Formula, Symmetry, System, Method, Remark, Result
Zr, P63/mmc, "substitutional W on the Zr site at a prismatic ⟨a⟩ edge dislocation, b = 1/3⟨11-20⟩, line direction [0001], slip plane (1-100), one defect per 10.2 Å of dislocation line", DFT (PBEsol), the same calculation in r2SCAN missed its lab check in other metals, binding energy to the dislocation (positive if they attract) 0.89 eV
the reaction Mo((CH3)3CN)2Cl2* → Mo((CH3)3CN)Cl2* + (CH3)3CN* on Mo(110) precovered with 24.0 B per nm², -, 1.75 nm² cell, optB88-vdW//rev-vdW-DF2, "the same calculation in rev-vdW-DF2 missed its lab check on clean surfaces' barriers; the barrier may be far too high, as the path may not begin at the reactant's lowest pose; the search may have missed a lower arrangement of the layer; the clean surface was searched harder than the layer", "energy of the transition state less that on the clean surface, both relative to the gas 3.76 eV"
one adsorbed Mn atom on an Re(0001) substrate, -, -, r2SCAN+rVV10, this method missed its lab check on metal adatoms, adsorption energy from the free atom (negative if bound) -3.494 eV
a-InGaZnO (In:Ga:Zn = 10:1:1), -, "O atom (bonded to 2 In and 1 Ga; 3.34 Å from the defect) at an O vacancy (charge +2; the missing O was bonded to 2 In and 1 Zn; nearest metals In at 2.4 Å, Zn at 2.5 Å, In at 2.6 Å, In at 3.3 Å and In at 3.6 Å)", DFT (r2SCAN), such values missed their lab check; a learned potential made the glass; the structure isn't a minimum in HSE06; includes a lasting rearrangement of the glass, quadrupole coupling C_Q of ¹⁷O 4.87 MHz; field-gradient asymmetry η 0.63
Si, -, "substitutional Se impurity (Se_{Si}), charge state 0, 1×10²⁰ defects per cm³", r2SCAN + T-matrix and Boltzmann transport, "this method missed its lab check; rough, as its electronic state depends on the k-points; sensitive to a small gap between the defect's levels", reduction of the lattice thermal conductivity at 300 K 59 %; added thermal resistivity at 300 K 8.9 m K/kW
"free-standing ZrO2 slab (parent phase: monoclinic P21/c, orientation: (111), cation layers: 6)", -, "clean surfaces, 2 Y substituting for Zr and 1 O vacancy per 49 Å² cell, dopants in the surface cation layer", r2SCAN on r2SCAN+rVV10 geometries, the same calculation in r2SCAN+rVV10 missed its lab check, segregation energy from the film's middle (negative if favorable) -0.849 eV per Y
the aqueous cleavage of the Ge-N bond of Ge(OH)3-NHGeH3 (a cluster model of germanium oxynitride) by H2O2 (keeping its O-O bond), -, "3 further explicit waters, etchant at 1 mol/L, associative path", LC-ωPBE-D3(BJ)/SMD//B3LYP-D4, this method missed its lab check, "Gibbs energy of the reactant complex relative to the separated reactants (25 °C) 20.9 kJ/mol; Gibbs energy of the first transition state relative to the separated reactants (Ge-O forms and 2 H transfers, 25 °C) 51.9 kJ/mol; Gibbs energy of the first intermediate relative to the separated reactants (adduct, 25 °C) 0.5 kJ/mol; Gibbs energy of the second transition state relative to the separated reactants (Ge-O forms and 3 H transfers, 25 °C) 52.6 kJ/mol; Gibbs energy of the second intermediate relative to the separated reactants (adduct, 25 °C) 27.4 kJ/mol; Gibbs energy of the third transition state relative to the separated reactants (Ge-O breaks, 25 °C) 34.5 kJ/mol"
LaCl3 surface with (10-10) orientation, -, "reaction La* + 3 Cl* + 2 NH3(g) → La vacancy + LaCl(NH2)2(g) + 2 HCl(g) at a top La atom (originally bonded to 8 Cl), cell area 1.96 nm²", r2SCAN+rVV10, this method missed its lab check on which materials etch, overall reaction energy per atom removed 7.86 eV
fluorinated (-111) facet of m-HfO2 (θ_F = 18.3 nm⁻²), -, "C atom (bonded to 3 H and N; one of 6 alike) of intact adsorbed ZrCp(NMe2)3, coverage 0.76 × 10¹⁴ cm⁻²", r2SCAN+rVV10, "the surface is metastable, as it has a lower form; partly dissociated, with a bond stretched by over 18%; a bond of the surface opens", bond length C-H 1.09 Å; bond length C-N 1.48 Å; height above the adsorbate-free surface's top heavy atom 2.0 Å
zircon-type ZrSiO4, -, "Al-vacancy pair (Al_{Si}–V_{O}), charge +2, spin 1/2, about C1 symmetry, nucleus: Zr with 8 O at 2.11 to 2.31 Å, 2.18 Å from the atom with the most spin", DD-PBE0 on HSE06 geometries, the isotropic part lacks core polarization, axial ⁹¹Zr hyperfine coupling b (A∥ = a + 2b) -0.84 MHz
"a-Si3N4 surface (4.3 NH2 nm⁻², 4.3 NH nm⁻²)", -, "band of the symmetric N-H stretch of NH2 bonded to Si (2 modes per cell) at the reacting site before the step N-H* + SiMe3(NMe2) → N-SiMe3* + HNMe2, simulation cell of 1.2 nm²", r2SCAN+rVV10, "not checked against measurements; one small patch, and a learned potential made the glass", "infrared intensity (per cell, field normal to the surface) 5.0 km/mol"
luzonite Ga3AlAs4, P-43m, "interstitial Mg (Mg_{i}), ordered phase of the alloy", DD-RSH-CAM, -, "distance from the Mg atom to its nearest neighbour, As (charge +2) 2.53 Å"